Task: estimate the PBEsol+DMFT result for monoclinic Fe2 Ir1 Rh6 (#12).
Answer: maximum dynamically screened moment of a d shell in the paramagnetic state 2.339 μ_B and maximum short-time (τ = 0) d-shell moment 2.720 μ_B

Task: estimate the PBEsol+DMFT result for V substituting for Ga in delafossite CuGaO2 (R-3m) (14.3% V).
Answer: maximum dynamically screened moment of a d shell in the paramagnetic state 2.891 μ_B and maximum short-time (τ = 0) d-shell moment 3.013 μ_B

Task: estimate the PBEsol+DMFT result for a Ni-for-Fe substitution in tetragonal Fe1 Rh4 (#139) (1 of 5 replaced) (remark: not the ground state).
Answer: maximum dynamically screened moment of a d shell in the paramagnetic state 2.437 μ_B and maximum short-time (τ = 0) d-shell moment 2.748 μ_B

Q: What does PBEsol+DMFT give for tetragonal Au2 Nb1(001) (#139) (6.0 Å slab)?
A: The maximum dynamically screened moment of a d shell in the paramagnetic state is 0.278 μ_B, the maximum short-time (τ = 0) d-shell moment is 1.771 μ_B and the quasiparticle mass enhancement 1/Z is 1.116.

Task: estimate the PBEsol+DMFT result for a neutral Si-on-Al antisite (8-fold site) in Fe2AlSi (Pm-3m) (32-atom cell).
Answer: maximum dynamically screened moment of a d shell in the paramagnetic state 0.213 μ_B and maximum short-time (τ = 0) d-shell moment 1.595 μ_B

Task: estimate the PBEsol+DMFT result for Y3CoTe (P21/m).
Answer: maximum dynamically screened moment of a d shell in the paramagnetic state 0.163 μ_B, maximum short-time (τ = 0) d-shell moment 1.453 μ_B and quasiparticle mass enhancement 1/Z 1.107

Task: estimate the PBEsol+DMFT result for tetragonal Ca1 Fe1 Sn3(100) (#107) (4.7 Å slab).
Answer: maximum dynamically screened moment of a d shell in the paramagnetic state 1.981 μ_B and maximum short-time (τ = 0) d-shell moment 2.365 μ_B

Task: estimate the PBEsol+DMFT result for the (110) surface of MnAl4 (I4/m) (8.8 Å film).
Answer: maximum dynamically screened moment of a d shell in the paramagnetic state 1.996 μ_B and maximum short-time (τ = 0) d-shell moment 2.590 μ_B

Task: estimate the PBEsol+DMFT result for the (0001) surface of Sc3Rh2 (P-3m1) (5.5 Å film).
Answer: maximum dynamically screened moment of a d shell in the paramagnetic state 0.024 μ_B, maximum short-time (τ = 0) d-shell moment 1.170 μ_B and quasiparticle mass enhancement 1/Z 1.010

Task: estimate the PBEsol+DMFT result for tetragonal Cr1 Ir6 Pd1 (#123).
Answer: maximum dynamically screened moment of a d shell in the paramagnetic state 0.556 μ_B, maximum short-time (τ = 0) d-shell moment 2.115 μ_B and quasiparticle mass enhancement 1/Z 1.143

Task: estimate the PBEsol+DMFT result for trigonal As2 Cr1 Hf1 (#164).
Answer: maximum dynamically screened moment of a d shell in the paramagnetic state 3.265 μ_B and maximum short-time (τ = 0) d-shell moment 3.520 μ_B

Q: What does PBEsol+DMFT give for triclinic O4 Ti1 V1 (#2)?
A: The maximum dynamically screened moment of a d shell in the paramagnetic state is 0.973 μ_B and the maximum short-time (τ = 0) d-shell moment is 1.581 μ_B.

Q: What does PBEsol+DMFT give for a N-for-S substitution (site 2 of 4) in triclinic Mn1 S4 Sb2 (#2) (1 of 16 replaced) (remark: not the ground state)?
A: The maximum dynamically screened moment of a d shell in the paramagnetic state is 4.775 μ_B and the maximum short-time (τ = 0) d-shell moment is 4.799 μ_B.

Q: What does PBEsol+DMFT give for Ruddlesden-Popper Sr3Mn2O7 (remark: not the ground state)?
A: The maximum dynamically screened moment of a d shell in the paramagnetic state is 2.933 μ_B and the maximum short-time (τ = 0) d-shell moment is 3.139 μ_B.

Q: What does PBEsol+DMFT give for tetragonal N4 Nb1 Zr4 (#87)?
A: The maximum dynamically screened moment of a d shell in the paramagnetic state is 0.125 μ_B, the maximum short-time (τ = 0) d-shell moment is 1.663 μ_B and the quasiparticle mass enhancement 1/Z is 1.052.

Q: What does PBEsol+DMFT give for Ta3MnGa2C2 (P3m1)?
A: The maximum dynamically screened moment of a d shell in the paramagnetic state is 2.128 μ_B and the maximum short-time (τ = 0) d-shell moment is 2.755 μ_B.

Q: What does PBEsol+DMFT give for a Sb-for-Ni substitution in hexagonal nickel(II) chloride (#186) (1 of 18 replaced)?
A: The maximum dynamically screened moment of a d shell in the paramagnetic state is 1.880 μ_B and the maximum short-time (τ = 0) d-shell moment is 1.913 μ_B.

Q: What does PBEsol+DMFT give for a neutral vacant Ga site in L21 TiFe2Ga (cell size N_atoms = 32)?
A: The maximum dynamically screened moment of a d shell in the paramagnetic state is 1.195 μ_B and the maximum short-time (τ = 0) d-shell moment is 2.066 μ_B.

Q: What does PBEsol+DMFT give for a F-for-O substitution (2-fold site) in tetragonal As2 Hf1 Mn1 O8 (#119) (1 of 24 replaced) (remark: not the ground state)?
A: The maximum dynamically screened moment of a d shell in the paramagnetic state is 4.865 μ_B and the maximum short-time (τ = 0) d-shell moment is 4.879 μ_B.

Task: estimate the PBEsol+DMFT result for trigonal Co1 Ni1 P4 W2 (#164).
Answer: maximum dynamically screened moment of a d shell in the paramagnetic state 0.080 μ_B, maximum short-time (τ = 0) d-shell moment 1.309 μ_B and quasiparticle mass enhancement 1/Z 1.120

Q: What does PBEsol+DMFT give for the (11-20) surface of Mo3MnAl2C2 (P3m1) (4.4 Å film)?
A: The maximum dynamically screened moment of a d shell in the paramagnetic state is 2.779 μ_B and the maximum short-time (τ = 0) d-shell moment is 3.131 μ_B.

Task: estimate the PBEsol+DMFT result for orthorhombic Pd1 Si1 Ti1(010) (#62) (5.6 Å slab).
Answer: maximum dynamically screened moment of a d shell in the paramagnetic state 0.364 μ_B, maximum short-time (τ = 0) d-shell moment 1.684 μ_B and quasiparticle mass enhancement 1/Z 1.230

Q: What does PBEsol+DMFT give for an O-for-N substitution (next to 3 Ca and 3 Nb) in rhombohedral Ca4 Hf1 N8 Nb3 (#166) (dopant: O, 12.5%)?
A: The maximum dynamically screened moment of a d shell in the paramagnetic state is 0.183 μ_B and the maximum short-time (τ = 0) d-shell moment is 1.567 μ_B.

Q: What does PBEsol+DMFT give for a Mo-for-Fe substitution (next to 4 Fe and 4 Si) in cubic triiron silicide (#225) (dopant: Mo, 8.33%)?
A: The maximum dynamically screened moment of a d shell in the paramagnetic state is 2.184 μ_B and the maximum short-time (τ = 0) d-shell moment is 2.497 μ_B.

Task: estimate the PBEsol+DMFT result for a neutral vacant F site in trigonal manganese(II) fluorosulfate (#147) (cell size N_atoms = 33).
Answer: maximum dynamically screened moment of a d shell in the paramagnetic state 4.793 μ_B and maximum short-time (τ = 0) d-shell moment 4.816 μ_B

Task: estimate the PBEsol+DMFT result for tetragonal Ga1 La1 Rh1 (#129).
Answer: maximum dynamically screened moment of a d shell in the paramagnetic state 0.026 μ_B and maximum short-time (τ = 0) d-shell moment 1.208 μ_B

Task: estimate the PBEsol+DMFT result for neutral In on the S site (4-fold site) in cubic Co4 In1 S8 (#216) (cell size N_atoms = 26).
Answer: maximum dynamically screened moment of a d shell in the paramagnetic state 0.201 μ_B and maximum short-time (τ = 0) d-shell moment 1.404 μ_B

Q: What does PBEsol+DMFT give for HfZrVTe6 (R3)?
A: The maximum dynamically screened moment of a d shell in the paramagnetic state is 1.863 μ_B, the maximum short-time (τ = 0) d-shell moment is 2.453 μ_B and the quasiparticle mass enhancement 1/Z is 2.721.

Q: What does PBEsol+DMFT give for tetragonal C2 La1 Mn1 Ru1 (#119)?
A: The maximum dynamically screened moment of a d shell in the paramagnetic state is 1.242 μ_B and the maximum short-time (τ = 0) d-shell moment is 2.269 μ_B.

Q: What does PBEsol+DMFT give for a S-for-O substitution (2-fold site) in monoclinic magnesium molybdate (#15) (1 of 24 replaced)?
A: The maximum dynamically screened moment of a d shell in the paramagnetic state is 0.000 μ_B and the maximum short-time (τ = 0) d-shell moment is 1.615 μ_B.

Task: estimate the PBEsol+DMFT result for monoclinic Ni4 Pt5(100) (#12) (8.0 Å slab).
Answer: maximum dynamically screened moment of a d shell in the paramagnetic state 0.672 μ_B, maximum short-time (τ = 0) d-shell moment 1.071 μ_B and quasiparticle mass enhancement 1/Z 1.954

Q: What does PBEsol+DMFT give for Zr substituting for Ti (site 1 of 2) in SrTi4O8 (R-3m) (1 in 8)?
A: The maximum dynamically screened moment of a d shell in the paramagnetic state is 0.842 μ_B and the maximum short-time (τ = 0) d-shell moment is 1.377 μ_B.